Simulation summary

| Formula | Case | Functional | Remark | Stable charge q for EF at the VBM of orthorhombic HfO2 [e] | Lowest-formation-energy charge state at the CBM of orthorhombic HfO2 [e] |
|---|---|---|---|---|---|
| an O vacancy near the interface of orthorhombic HfO2(100) on amorphous SiO2 | 5.9 Å into the amorphous SiO2 from interface 2, at a site bonded to 2 Si | TASK | one site in one model; shallow levels aren't counted | 2 | 0.00 |